## InAlW₂O₈ (P-3m1, No. 164)
r2SCAN+U results
electron band mass: 3.20 mₑ

## CsHgInI₄ (P2₁/m, No. 11)
r2SCAN+rVV10 results
avg. Bader charge (Cs): 0.83 e
avg. Bader charge (Hg): -0.03 e
avg. Bader charge (In): 1.13 e
avg. Bader charge (I): -0.48 e

## Mg₂Pd₄Pt₃ (C2/m, No. 12)
DFT-r2SCAN results
PDOS(EF) of palladium 4d orbitals per eV per atom of Pd: 0.87
PDOS(EF) of platinum 5d orbitals per eV per atom of Pt: 1.07

## La₂AgAu₃Zn₄ (P-4m2, No. 115)
DFT-r2SCAN results
avg. Bader charge (La): 1.65 e
avg. Bader charge (Ag): -0.39 e
avg. Bader charge (Au): -1.18 e
avg. Bader charge (Zn): 0.16 e

## Ag₃Sc₂GeSe₆ (C2/m, No. 12)
DFT-r2SCAN results
PDOS(EF) of silver 4d orbitals per eV per atom of Ag: 0.082
PDOS(EF) of scandium 3d orbitals per eV per atom of Sc: 0.14
PDOS(EF) of germanium 4s orbitals per eV per atom of Ge: 0.42
PDOS(EF) of germanium 4p orbitals per eV per atom of Ge: 0.040
PDOS(EF) of selenium 4p orbitals per eV per atom of Se: 0.23

## ZnIn₂Ga₉ (P4/mmm, No. 123)
DFT-r2SCAN results
imaginary part of the interband dielectric function at 0.5 eV: 228
imaginary part of the interband dielectric function at 0.75 eV: 117
imaginary part of the interband dielectric function at 1 eV: 68
imaginary part of the interband dielectric function at 1.25 eV: 57
imaginary part of the interband dielectric function at 1.5 eV: 40
imaginary part of the interband dielectric function at 2 eV: 25

## Cs2US4 (I4/mmm)
r2SCAN+rVV10 results
dNN(U–S): 2.45 angstrom
dNN(Cs–S): 3.56 angstrom

## HfZr₂Pt (Imm2, No. 44)
DFT-r2SCAN results
volume-normalized absorption cross section of a small nanosphere in water (400–700 nm): 16 μm²/μm³
volume-normalized absorption cross section of a small nanosphere in water (700–1350 nm): 4.0 μm²/μm³

## SrCaS2 (P4/nmm)
r2SCAN+rVV10 results
formation energy from the elements: -2.46 eV atom⁻¹

## (VO)2P2O7 (Pbcn)
r2SCAN+U results
average volume of vanadium atoms by Bader partitioning: 7.3 Å³
average volume of phosphorus atoms by Bader partitioning: 2.8 Å³
average volume of oxygen atoms by Bader partitioning: 14.3 Å³

## SrRhN (P42/mmc)
DFT-r2SCAN results
shear modulus: 50.6 GPa
modulus of elasticity: 131 GPa
ν: 0.30
mass per unit volume: 6.16 g/cm³
bulk modulus: 96.3 GPa
Ranganathan–Ostoja-Starzewski anisotropy index: 2.4

## Ca₂InGaS₅ (Cmc2₁, No. 36)
DFT-r2SCAN results
C44: 27.0 GPa
C55: 33.6 GPa
C66: 28.8 GPa